According to DFT-r2SCAN, Zn-site Cr in zinc blende ZnS (F-43m) has a shortest Cr–S bond length, q = +2 of 2.24 angstrom, a Cr displacement from the ideal lattice site, charge state +2 of 0.05 angstrom, a shortest Cr–S bond length, q = 0 of 2.36 angstrom and a Cr displacement from the ideal lattice site, charge state 0 of 0.01 angstrom.